First-principles data

Compound & Symmetry & Case & Method & Remark & Result \\
\hline
rutile tin dioxide & - & Pt_Sn & HSE & - & zero-phonon line for electron capture in charge state +1 2.04 eV; lattice reorganization energy λ (e⁻ capture, initial q = +1) 0.71 eV; mean phonon energy ħω for electron capture at q = +1 83 meV; lower-bound estimate of the Huang–Rhys parameter S for electron trapping in charge state +1 8.6; classical barrier height E_b for radiationless electron capture at defect charge +1 0.62 eV; emission maximum assuming radiative electron capture by a center of charge +1 1.33 eV \\
(100) face of bare copper & - & ordered monolayer of the phosphonic acid C6H2F5O3P (R-PO(OH)2 → RPO3H* + ½ H2, R = pentafluorophenyl), 3.16 molecules/nm², 2 per cell & r²SCAN+rVV10 on rev-vdW-DF2 geometries & not checked against measurements & grafting energy per molecule from the vapour onto the ungrafted surface (favourable when negative) -2.35 eV; bare-substrate work function 4.65 eV \\
amorphous Si3N4 surface terminated with 4.3 NH2 and 4.3 NH per nm² & - & etch step (*N)SiF3 + HF(g) → *NH + SiF4(g) (HF breaking the last Si-N back bond, with a neighbouring group of the surface as the proton's relay; once the site has reacted with 2 HF; the site also has a dative bond to *NH2), silicon atom with starting bonds of 1.61, 1.61 and 1.63 Å to fluorine and 1.73 and 2.15 Å to nitrogen, losing the 1.73 Å bond, 1.16 nm² simulation cell & HSE06-D3(BJ)//r²SCAN+rVV10 & not checked against measurements; its edge-sharing tetrahedra may be unusually reactive; one patch of a glass that a learned potential made; one site of one small amorphous model; the surface is metastable, as it has a lower form & reaction energy from separated reactants to separated products -0.34 eV; ΔE_rxn from isolated reactants to adsorbed products (before desorption) -1.04 eV; E_des of the gaseous product 0.69 eV \\
free-standing (001) slab of polar orthorhombic (Pca21) Hf0.5Zr0.5O2 with 7 cation layers & - & polarization axis c, Hf/Zr/Hf/Zr plane sequence, bare slab, positive and negative faces refer to the as-cut polarization & HSE06 on r²SCAN+rVV10 geometries & not checked against measurements; the film left that phase as it relaxed, and what it became depends on the search & slab energy in excess of the bulk crystal divided by the total area of both surfaces 1.290 J/m2; energy with respect to the bulk monoclinic (P21/c) phase 371.3 meV per cation; difference in vacuum energy level, positively poled face minus negatively poled face 0.08 eV \\
4H-silicon carbide & - & B_C–Mg_Si center, 4H polytype, charge 0, spin 1/2, on the hexagonal site of Si and the quasi-cubic site of C, about C1 symmetry, nucleus: Si with 4 C at 1.86 to 1.89 Å, 1.86 Å from the atom with the most spin, the lower in isotropic coupling's size of 2 such & DD-PBE0 on HSE06 geometries & this charge is never the stable one; the isotropic part lacks core polarization & ²⁹Si a_iso 21.7 MHz; anisotropic HF interaction constant b for ²⁹Si (defined by A∥ = a + 2b) 0.38 MHz \\
single H adatom on the Pt(100) surface & - & - & r²SCAN+rVV10 & - & d_min(adatom–Pt) at the lowest-energy adsorption site 1.74 angstrom; height h at the preferred adsorption site, above the top atom of the clean surface 1.10 angstrom; Bader charge at the preferred adsorption site -0.05 e; adatom local spin magnetic moment, magnitude, by Hirshfeld analysis at the energetically most favourable site 0.00 μ_B \\
free-standing rutile (P42/mnm) TiO2(100) slab with 6 cation layers & - & 2×2 supercell, 5 HF adsorbed on each surface per 54 Å² cell & r²SCAN on r²SCAN+rVV10 geometries & not checked against measurements; these methods wrongly put other TiO2 phases below rutile & E − E(bulk P42/mnm rutile + free HF) at 0 K -264.9 meV per cation \\
C substituting for Si at the coincidence interface of Si-terminated NiSi2(111) with Ti-terminated TiN(111) & - & one solute atom per 0.88 nm², matched at 7:12 surface cells, rotated by 10.9°, TiN strained by -2.8% and -2.8% & GGA-PBEsol & not checked against measurements; an idealized interface, with no sites tried inside the TiN & segregation energy from its most stable form, off the lattice sites beside an empty Si site, in bulk NiSi2 (negative if bound) (most stable site) -2.21 eV \\
product complex for the gas-phase protonolysis reaction RhCl(CO)2 + HBr → RhBr(CO)2 + HCl & - & spin-zero state & PW6B95-D3(BJ)//ωB97X-D3(BJ) & not checked against measurements & ΔH_298 with respect to the isolated reactants -92.3 kJ mol⁻¹ \\
hydroxylated (-111) surface of monoclinic ZrO2 with 4.5 bridging OH groups per nm² & - & surface Zr atom (bonded to 6 O, and to N of the adsorbate; 1.4 Å below the adsorbate-free surface's top heavy atom; one of 2 alike) beside intact adsorbed Ti(NMe2)4, θ = 0.75 nm⁻² & r²SCAN on r²SCAN+rVV10 geometries & a bond of the surface opens & ground-state partial charge on Zr from Bader analysis 2.64 e; Zr Bader charge (core-hole state, incl. hole charge) 2.68 e; peak-to-peak variation of the initial-state zirconium 3d5/2 shift among like atoms 0.34 eV \\
Co solute at the Σ9 (221)[1-10] STGB in fcc Rh & - & solute coverage 1.15 atoms/nm² & RPBE & the same calculation in r2SCAN missed its lab check & lowest segregation energy E_seg,min with respect to the most stable solute site in bulk Rh (negative if bound) -0.11 eV \\
ferroelectric lithium tantalate & R3c & Pd_Ta & DD-RSH-CAM & less sure for a partly filled d or f shell; a charge may not be stable & ε(2+/1+) − E_v 2.05 eV; E_c − ε(2+/1+) 4.49 eV; ε(1+/0) − E_v 2.20 eV; E_c − ε(1+/0) 4.34 eV; ε(0/1-) − E_v 2.23 eV; E_c − ε(0/1-) 4.31 eV \\
diamond (carbon) & - & Au_C, charge -2, spin 1/2, about Cs symmetry, nucleus: Au with 7 C at 1.91 to 2.53 Å, part of the defect, 1.92 Å from the atom with the most spin & HSE & - & N↑ − N↓ in the atom's Voronoi cell 0.261 electrons; spin-up minus spin-down s occupation in the atom's PAW sphere -0.002 electrons; atomic p spin population ρ_p (PAW sphere) 0.130 electrons; atomic d spin population ρ_d (PAW sphere) 0.165 electrons \\
H_i in the interface region of Al2O3 on In-terminated InP(001) & - & 0.3 Å into the InP from interface 2, the lower cation-terminated (001) face of InP against Al2O3, bonded to 1 O at charge +1, bonded to 1 O at charge -1, Fermi level at the VBM of InP, against H2 molecules & r²SCAN & one site in one model; includes a wider rearrangement of the stack; the H stays a proton, with its electrons on the stack's own atoms; not checked against measurements & defect formation energy in charge state 0 0.08 eV \\
the reaction Ni(EtCp)2(g) + 7/4 HCHO(g) → Ni(s) + 9/4 cyclo[C(CHCH3)CHCHCHCH](g) + 7/4 H2O(g) & - & - & optB88-vdW//rev-vdW-DF2 & this method missed its lab check, putting depositions too far uphill & ΔE_el for the reaction -0.53 eV; reaction free energy ΔG(T = 200 °C, p_i = 1 bar for each gas) -1.45 eV; reaction free energy ΔG(T = 300 °C, p_i = 1 bar for each gas) -1.64 eV; reaction free energy ΔG(T = 400 °C, p_i = 1 bar for each gas) -1.82 eV \\
monoclinic hafnium oxide & - & Lu_Hf–Ti_Hf center, charge 0, spin 1/2, about C1 symmetry, nucleus: Ti with 7 O at 1.82 to 2.24 Å, part of the defect, 2.08 Å from the atom with the most spin & DD-PBE0 on HSE06 geometries & - & N↑ − N↓ in the atom's Voronoi cell -0.034 electrons \\
amorphous In-Ga oxide (In:Ga = 1:2) & - & O atom (bonded to 1 In and 3 Ga; 2.68 Å from the defect) at interstitial H (charge -1; as a hydroxyl; nearest metals Ga at 2.4 Å, Ga at 2.4 Å, Ga at 2.5 Å, Ga at 2.7 Å and In at 2.9 Å) & HSE06 on r²SCAN geometries & such values missed their lab check; a learned potential made the glass; metals trap two of the electrons, and in HSE06 such forms are almost never as stable as charge +1; includes a lasting rearrangement of the glass & C_Q (e²qQ/h) of ¹⁷O -1.85 MHz \\
one C atom on free-standing monolayer hexagonal BN containing one divacancy & - & - & r²SCAN+rVV10 & r2SCAN+rVV10 missed the one such barrier measured; the top is a crossing of two spin states, not a saddle & E_TS for crossing the sheet vs an adatom on the pristine sheet -7.61 eV \\
SiO2 on the polar faces of 4H-SiC & - & Si atom (bonded to 3 C at 1.87 to 2.01 Å; 1.8 Å from the defect's centre; 3.5 Å into the 4H-SiC from the interface at the Si face (0001) of 4H-SiC) at a C vacancy (charge 0; 3.8 Å into the 4H-SiC from the interface at the Si face (0001) of 4H-SiC) in a stack & HSE & one small model of the interface & ground-state IAO charge of Si 0.79 e \\
C–O cleavage step CO(a) → C(a) + O(a) on the Ir(111) facet precovered by CO at a surface density of 7.8 per nm² & - & 1.03 nm² of surface per periodic cell & RPBE//rev-vdW-DF2 & not checked against measurements; the layer rearranges into a higher form than its reference, and a lower one may exist & reaction energy relative to isolated adsorbed species, without coadsorbate interactions 1.81 eV \\
gas-phase ion-pair formation e⁻ + SnMe3(NiPr2) → SnMe3⁻ + NiPr2⁺ (rearranged) + e⁻ & - & - & B2GP-PLYP-D3(BJ)//ωB97X-D3(BJ) & not checked against measurements & reaction threshold energy from thermochemistry at 0 K 5.74 eV \\
N vacancy with 2 H atoms added near the interface between SiO2 and the polar faces of GaN & - & interface 1 (SiO2 on Ga-polar GaN(0001)), 1.3 Å into the GaN & r²SCAN & one site in one model; a metastable level in HSE06; the same calculation in HSE06 missed its lab check & E_t − E_v (0/-1), GaN 1.74 eV \\
a-In–Ga–Zn–O with cation ratio In:Ga:Zn = 1:4:1 & - & 14 non-hydroxyl O atoms (those within 4 Å of the defect) at interstitial H (charge +1; as a hydroxyl; nearest metals Ga at 2.4 Å, Ga at 2.4 Å, Zn at 2.4 Å, Ga at 2.8 Å and Zn at 3.1 Å) & r²SCAN & not checked against measurements; a learned potential made the glass; without the cell's charged background, about 0.2 eV higher per unit of positive charge & average initial-state O 1s core-level binding energy shift relative to the same atoms in the defect-free structure 0.18 eV \\
diamond-cubic germanium & - & P_Ge–Sb_Ge center, spin magnetic moments of 0 and 1 μB in charge states +2 and +1, respectively & HISS & one charge is never the lowest (negative U); the pair isn't bound at some charges; such barriers missed their lab check, and real ones can be far lower & classical hole trapping barrier from configuration-coordinate potential energy curves, defect charge +1 before capture 0.06 eV \\
nitrogen dangling bond with three Ga neighbours plus an added H atom, near the interface of a Si3N4 on GaN(1-100) stack & - & depth in GaN = 0.8 Å, relative to interface 1 & r²SCAN & one site in one model; this method missed its lab check & relaxed N-H bond length, charge 0 1.022 angstrom; harmonic N-H bond-stretching frequency, q = 0 3411 cm^-1; N-H stretching-mode wavenumber including anharmonicity, charge state 0 3260 cm^-1; harmonic ν̃(N–D) for defect charge 0 2492 cm^-1; anharmonic N-deuterium stretching vibrational frequency in the 0 charge state 2411 cm^-1 \\
niobium phosphide (NbP) & I41md & unsupported (100) film with a thickness of 1.84 nm, made, thickness of 11 atomic planes & r²SCAN & not checked against measurements; magnetic here, unlike the bulk, perhaps spuriously & formation energy per atom relative to the parent bulk crystal at 0 K 0.301 eV/atom; excess energy normalized by the nominal surface area at 0 K 2.76 J/m2 \\
SiO2(101) (α-cristobalite, 4.9 single silanols/nm²) & - & band of the bend of OH bonded to Si (mixed with the Si-O stretch of OH bonded to Si; motion of the slab's own bonds; 3 modes per cell) at the reacting site before the step O-H* + Hf(OiPr)4 → O-Hf(OiPr)3* + iPrOH, cell covering 1.6 square nanometres & rev-vdW-DF2 & not checked against measurements & I_IR per cell (E ⊥ surface) 40 km/mol \\
unfunctionalized GaN(10-10) & - & ordered monolayer of the carboxylic acid C12H24O2 (R-COOH → RCOO* + H*, R = undecyl, H* on a surface anion), 3.04 molecules/nm², 1 per cell & BEEF-vdW on rev-vdW-DF2 geometries & this kind of calculation missed its lab check; such changes were mostly too negative & vacuum level shift ΔE_vac on coating, excluding band bending -1.07 eV \\
amorphous In-Ga oxide (In:Ga = 2:1) & - & Ga atom (bonded to 5 O; 3.13 Å from the defect) at interstitial H (charge +1; as a hydroxyl; nearest metals Ga at 2.5 Å, In at 2.7 Å, In at 2.8 Å, Ga at 3.1 Å and In at 3.1 Å) & r²SCAN & such values missed their lab check; a learned potential made the glass; includes a lasting rearrangement of the glass & ⁷¹Ga NMR quadrupolar coupling parameter C_Q 12.4 MHz; quadrupole asymmetry parameter η 0.59 \\
amorphous oxide of Ga and Zn in the atomic ratio 1:5 & - & Zn atom (bonded to 4 O; 3.89 Å from the defect) at an O vacancy holding one H (charge +1; as H on metal; the missing O was bonded to 1 Ga and 3 Zn; nearest metals Zn at 1.7 Å, Zn at 2.1 Å, Zn at 2.2 Å, Ga at 3.0 Å and Zn at 3.4 Å) & LAK on r²SCAN geometries & such values missed their lab check; a learned potential made the glass & ⁶⁷Zn C_Q 18.0 MHz \\
a-In–Ga–Zn–O with cation ratio In:Ga:Zn = 1:1:2 & - & O atom (bonded to 1 Ga and 3 Zn; 3.06 Å from the defect) (the lower in coupling of 2 such) at interstitial H (charge -1; as H on metal; nearest metals Zn at 1.6 Å, In at 1.9 Å, Ga at 2.5 Å, Ga at 3.0 Å and Ga at 3.4 Å) & LAK on r²SCAN geometries & such values missed their lab check; a learned potential made the glass; usually not the lowest form at this charge; includes a lasting rearrangement of the glass & C_Q (e²qQ/h) of ¹⁷O -2.11 MHz \\
bulk GaSb (F-43m) in which 3.12% of the antimony sites are occupied by tin (impurity density 5.5×10²⁰ cm⁻³) & - & regular array of uncharged dopant atoms, r2SCAN+rVV10-optimized cell of the undoped host, spin-orbit effects omitted & LAK on r²SCAN geometries & not checked against measurements & valence-band shift ΔE_v relative to the undoped crystal, aligned at the host cores 0.101 eV; spectral weight retained by the valence band edge 97 %; projection of the VBM state onto Sn 4.1 %; ΔE_C on doping (host-core aligned) 0.068 eV; spectral weight retained by the conduction band edge 99 %; Sn contribution to the conduction band minimum 0.6 % \\